Calculated properties

GGA-PBE run on NaPd3 in I4/mmm, Au substituting for Pd (site 1 of 2), 1 in 24 (remark: doubtful) finished: density of states within about 0.4 eV of the Fermi energy = 0.867 states/eV per atom
GGA-PBE run on tetragonal AgPt in P4/mmm, #123 (remark: doubtful) finished: density of states within about 0.4 eV of the Fermi energy = 0.656 states/eV per atom